1. ScYCa₂Te₄ (P2/m): r2SCAN+rVV10 Y-site V_zz -0.42 ×10²¹ V/m², electric field gradient asymmetry η at the yttrium nucleus 0.78, Sc-site V_zz -0.37 ×10²¹ V/m², electric field gradient asymmetry η at the scandium nucleus 0.09, Sc quadrupolar coupling constant C_Q (absolute value) 1.99 MHz, highest Sc NQR frequency 0.427 MHz
2. Sc₄GeAsS₂ (P2/m): r2SCAN Ge-site V_zz 0.70 ×10²¹ V/m², electric field gradient asymmetry η at the germanium nucleus 0.85, Ge quadrupolar coupling constant C_Q (absolute value) 3.30 MHz, highest Ge NQR frequency 0.517 MHz, As-site V_zz 0.55 ×10²¹ V/m², electric field gradient asymmetry η at the arsenic nucleus 0.04
3. Zr3ZnIn (P21/m): r2SCAN Zn-site V_zz 3.07 ×10²¹ V/m², electric field gradient asymmetry η at the zinc nucleus 0.19, Zn quadrupolar coupling constant C_Q (absolute value) 9.04 MHz, highest Zn NQR frequency 2.69 MHz, In-site V_zz 8.53 ×10²¹ V/m², electric field gradient asymmetry η at the indium nucleus 0.40
4. Ca2Ag4Al3 (Cmce): r2SCAN Ca-site V_zz 0.90 ×10²¹ V/m², electric field gradient asymmetry η at the calcium nucleus 0.07, Ca quadrupolar coupling constant C_Q (absolute value) 0.891 MHz, highest Ca NQR frequency 0.191 MHz
5. Bi₂RhBa₅ (Pbam): r2SCAN+rVV10 Rh-site V_zz -13.1 ×10²¹ V/m², electric field gradient asymmetry η at the rhodium nucleus 0.03, Bi-site V_zz 12.3 ×10²¹ V/m², electric field gradient asymmetry η at the bismuth nucleus 0.19, Bi quadrupolar coupling constant C_Q (absolute value) 126 MHz, highest Bi NQR frequency 20.9 MHz
6. Al₂CTe (I4̄2d): r2SCAN Te-site V_zz -12.3 ×10²¹ V/m², electric field gradient asymmetry η at the tellurium nucleus 0.00
7. RuAlBa₂O₆ (Fm3̄m): r2SCAN O-site V_zz 9.39 ×10²¹ V/m², electric field gradient asymmetry η at the oxygen nucleus 0.02, O quadrupolar coupling constant C_Q (absolute value) 5.81 MHz, highest O NQR frequency 1.74 MHz
8. Ba4InGa3 (Pmm2): r2SCAN In-site V_zz -4.91 ×10²¹ V/m², electric field gradient asymmetry η at the indium nucleus 0.06, In quadrupolar coupling constant C_Q (absolute value) 91.7 MHz, highest In NQR frequency 15.3 MHz
9. NbTl₂KS₄ (Pmn2₁): r2SCAN+rVV10 Nb-site V_zz 5.69 ×10²¹ V/m², electric field gradient asymmetry η at the niobium nucleus 0.24, Nb quadrupolar coupling constant C_Q (absolute value) 44.0 MHz, highest Nb NQR frequency 7.30 MHz
10. Fe₄SrAs₁₂ skutterudite: r2SCAN As-site V_zz -18.5 ×10²¹ V/m², electric field gradient asymmetry η at the arsenic nucleus 0.40, As quadrupolar coupling constant C_Q (absolute value) 139 MHz, highest As NQR frequency 71.3 MHz
11. Y12Ni6Pb (Im-3): r2SCAN Pb-site V_zz 0.00 ×10²¹ V/m²
12. Cs₂S₂ (Immm): r2SCAN+rVV10 Cs-site V_zz -3.56 ×10²¹ V/m², electric field gradient asymmetry η at the cesium nucleus 0.68, Cs quadrupolar coupling constant C_Q (absolute value) 0.295 MHz, highest Cs NQR frequency 0.060 MHz, S-site V_zz 27.4 ×10²¹ V/m², electric field gradient asymmetry η at the sulfur nucleus 0.05
13. CdCu₂GeTe₂Se₂ (C2): r2SCAN+rVV10 Se-site V_zz 26.0 ×10²¹ V/m², electric field gradient asymmetry η at the selenium nucleus 0.29
14. SrCoAsO6 (P312): r2SCAN+U Sr-site V_zz -6.72 ×10²¹ V/m², electric field gradient asymmetry η at the strontium nucleus 0.00, Sr quadrupolar coupling constant C_Q (absolute value) 49.5 MHz, highest Sr NQR frequency 8.26 MHz, Co-site V_zz -15.3 ×10²¹ V/m², electric field gradient asymmetry η at the cobalt nucleus 0.02
15. TlKRb₂Br₆ (P2₁/c): r2SCAN+rVV10 Rb-site V_zz -1.77 ×10²¹ V/m², electric field gradient asymmetry η at the rubidium nucleus 0.37, Rb quadrupolar coupling constant C_Q (absolute value) 5.71 MHz, highest Rb NQR frequency 2.92 MHz, K-site V_zz 0.57 ×10²¹ V/m², electric field gradient asymmetry η at the potassium nucleus 0.44
16. MnF₂ (Pbcn): r2SCAN+U Mn-site V_zz -1.31 ×10²¹ V/m², electric field gradient asymmetry η at the manganese nucleus 0.05, Mn quadrupolar coupling constant C_Q (absolute value) 10.4 MHz, highest Mn NQR frequency 3.13 MHz, F-site V_zz -5.44 ×10²¹ V/m², electric field gradient asymmetry η at the fluorine nucleus 0.54
17. Ta₃AlN₄ (Pm3̄m): r2SCAN Al-site V_zz 0.00 ×10²¹ V/m², Ta-site V_zz 1.86 ×10²¹ V/m², electric field gradient asymmetry η at the tantalum nucleus 0.00, Ta quadrupolar coupling constant C_Q (absolute value) 142 MHz, highest Ta NQR frequency 30.5 MHz
18. MgTb₂Ge₂ (P4/mbm): r2SCAN Mg-site V_zz -0.40 ×10²¹ V/m², electric field gradient asymmetry η at the magnesium nucleus 0.00, Mg quadrupolar coupling constant C_Q (absolute value) 1.90 MHz, highest Mg NQR frequency 0.571 MHz, Ge-site V_zz 9.49 ×10²¹ V/m², electric field gradient asymmetry η at the germanium nucleus 0.87
19. UCaTlCl₆ (P3̄1c): r2SCAN+U Tl-site V_zz 0.39 ×10²¹ V/m², electric field gradient asymmetry η at the thallium nucleus 0.00, Ca-site V_zz 0.28 ×10²¹ V/m², electric field gradient asymmetry η at the calcium nucleus 0.00, Ca quadrupolar coupling constant C_Q (absolute value) 0.273 MHz, highest Ca NQR frequency 0.058 MHz
20. CaSe₂ (C2/c): r2SCAN+rVV10 Ca-site V_zz 0.55 ×10²¹ V/m², electric field gradient asymmetry η at the calcium nucleus 0.99, Ca quadrupolar coupling constant C_Q (absolute value) 0.544 MHz, highest Ca NQR frequency 0.104 MHz, Se-site V_zz 55.8 ×10²¹ V/m², electric field gradient asymmetry η at the selenium nucleus 0.11
21. GaCaBaGeN (P2₁/m): r2SCAN Ba-site V_zz 6.26 ×10²¹ V/m², electric field gradient asymmetry η at the barium nucleus 0.76, Ba quadrupolar coupling constant C_Q (absolute value) 35.7 MHz, highest Ba NQR frequency 19.5 MHz, Ca-site V_zz 2.93 ×10²¹ V/m², electric field gradient asymmetry η at the calcium nucleus 0.73
22. YZn17Al (R3m): r2SCAN Y-site V_zz 1.73 ×10²¹ V/m², electric field gradient asymmetry η at the yttrium nucleus 0.00, Al-site V_zz 0.07 ×10²¹ V/m², electric field gradient asymmetry η at the aluminum nucleus 0.00, Al quadrupolar coupling constant C_Q (absolute value) 0.261 MHz, highest Al NQR frequency 0.078 MHz
23. Na3Ba2B6O12F (P63/m): r2SCAN Na-site V_zz 1.02 ×10²¹ V/m², electric field gradient asymmetry η at the sodium nucleus 0.37, Na quadrupolar coupling constant C_Q (absolute value) 2.56 MHz, highest Na NQR frequency 1.31 MHz, Ba-site V_zz -8.34 ×10²¹ V/m², electric field gradient asymmetry η at the barium nucleus 0.00
24. NiCl₂·4H₂O (P2₁/c): r2SCAN+U+rVV10 Ni-site V_zz -0.87 ×10²¹ V/m², electric field gradient asymmetry η at the nickel nucleus 0.46, Ni quadrupolar coupling constant C_Q (absolute value) 3.41 MHz, highest Ni NQR frequency 1.76 MHz
25. Fe₂MoP₁₂ (Pbcn): r2SCAN Mo-site V_zz -6.71 ×10²¹ V/m², electric field gradient asymmetry η at the molybdenum nucleus 0.68, Mo quadrupolar coupling constant C_Q (absolute value) 3.57 MHz, highest Mo NQR frequency 0.995 MHz, Fe-site V_zz 2.87 ×10²¹ V/m², electric field gradient asymmetry η at the iron nucleus 0.13
26. Pd₅TiSc₂ (Pbam): r2SCAN Sc-site V_zz -0.32 ×10²¹ V/m², electric field gradient asymmetry η at the scandium nucleus 0.13, Sc quadrupolar coupling constant C_Q (absolute value) 1.71 MHz, highest Sc NQR frequency 0.365 MHz, Ti-site V_zz -3.70 ×10²¹ V/m², electric field gradient asymmetry η at the titanium nucleus 0.63
27. PtRbCsH₂ (R3m): r2SCAN+rVV10 Cs-site V_zz 4.53 ×10²¹ V/m², electric field gradient asymmetry η at the cesium nucleus 0.00, Cs quadrupolar coupling constant C_Q (absolute value) 0.376 MHz, highest Cs NQR frequency 0.081 MHz, Rb-site V_zz 2.00 ×10²¹ V/m², electric field gradient asymmetry η at the rubidium nucleus 0.00
28. Sc₄AsSeS₂ (P2/m): r2SCAN As-site V_zz 0.35 ×10²¹ V/m², electric field gradient asymmetry η at the arsenic nucleus 0.61, As quadrupolar coupling constant C_Q (absolute value) 2.62 MHz, highest As NQR frequency 1.39 MHz, Se-site V_zz 1.93 ×10²¹ V/m², electric field gradient asymmetry η at the selenium nucleus 0.00
29. AgCeGe (P6₃mc): r2SCAN Ag-site V_zz 12.3 ×10²¹ V/m², electric field gradient asymmetry η at the silver nucleus 0.01, Ge-site V_zz 0.71 ×10²¹ V/m², electric field gradient asymmetry η at the germanium nucleus 0.06, Ge quadrupolar coupling constant C_Q (absolute value) 3.39 MHz, highest Ge NQR frequency 0.564 MHz
30. Sn₄ZnSb₅ (R3m): r2SCAN+rVV10 Zn-site V_zz 7.71 ×10²¹ V/m², electric field gradient asymmetry η at the zinc nucleus 0.00, Zn quadrupolar coupling constant C_Q (absolute value) 22.8 MHz, highest Zn NQR frequency 6.83 MHz
31. CuSrSi₃ (I4mm): r2SCAN Sr-site V_zz 1.88 ×10²¹ V/m², electric field gradient asymmetry η at the strontium nucleus 0.00, Sr quadrupolar coupling constant C_Q (absolute value) 13.8 MHz, highest Sr NQR frequency 2.31 MHz, Cu-site V_zz -1.30 ×10²¹ V/m², electric field gradient asymmetry η at the copper nucleus 0.00
32. Ti₄LaSr₂NaO₁₂ (P4̄2m): r2SCAN Na-site V_zz -0.31 ×10²¹ V/m², electric field gradient asymmetry η at the sodium nucleus 0.00, Na quadrupolar coupling constant C_Q (absolute value) 0.776 MHz, highest Na NQR frequency 0.388 MHz, La-site V_zz -8.64 ×10²¹ V/m², electric field gradient asymmetry η at the lanthanum nucleus 0.00